Formula, Symmetry, Case, Functional, Remark, Result
cyclo[CH2CH2CH2CH2CH2CH2]* → cyclo[CH2CH2CH2CH2CH2CH]* + H* on Mo(110), -, -, non-spin-polarized r2SCAN+rVV10//rev-vdW-DF2, the same calculation in rev-vdW-DF2 missed its lab check; these minima needn't be the lowest, forward reaction barrier relative to the local minimum directly before the TS 0.695 eV; reverse E_a from the product-side minimum next to the TS 1.069 eV
IGZO (InGaZnO4), "P2/m, no. 10", "lithium–gallium complex (Li(Zn)–Ga(Zn)), host with row-type Ga–Zn order, defect in charge state q = 0", r²SCAN, such values missed their lab check, "defect-induced change in the 1s binding energy of one oxygen atom 4.2 Å from the center of the defect (initial-state model, relative to the perfect crystal) 0.18 eV"
H interstitial in amorphous In-Ga-O (In:Ga = 2:1), -, "180-atom cell, configuration 3, Fermi energy at the conduction band edge, ½H2 reference", r²SCAN, a learned potential made the glass; not checked against measurements; the trap may ionise in a larger cell; includes a lasting rearrangement of the glass, formation energy of a hydroxyl with two nearby trapped electrons at the most stable site in charge state -1 0.38 eV
Ru (single atom) / free-standing pristine 1L 1T-PtS2, -, "adsorption site, 48-atom periodic sheet", r2SCAN+rVV10, -, "E_HOMO − E_vac (atom side) -5.41 eV; LUMO level, with the atom-side vacuum level as zero -4.78 eV"
Ru(OAc)3 → Ru(OAc)2 + OAc (gas phase), -, -, B2GP-PLYP-D3(BJ)//ωB97X-D3(BJ), not checked against measurements, bond dissociation energy at 0 K 3.28 eV
a-InGaZnO (In:Ga:Zn = 2:1:1), -, "O atom (bonded to 2 In and 1 Ga at 1.88 to 2.20 Å), defect-free quenched configuration #1", r²SCAN, such values missed their lab check; a learned potential made the glass, oxygen-17 quadrupolar coupling C_Q 5.16 MHz; asymmetry η_Q of the quadrupole coupling tensor 0.24
gas-phase reaction W(CO)5(PEt3) → W(CO)5 + PEt3, -, -, CCSD(T)//PBE0-D3(BJ), -, BDE at 298 K 232.6 kJ/mol
polar orthorhombic (Pca21) ZrO2 with Ti on 6.25% of the cation sites, -, "(111) layer under equibiaxial strain of +3%, one Zr30Ti2O64 special quasi-random cell, domain-wall-free switching with interchange of spacer and polar sublayers", r2SCAN+rVV10, not checked against measurements; the polar phase is strongly distorted; another path to the same state is lower, "transition-state energy for polarization switching, relative to the initial polar state 43.8 meV per formula unit"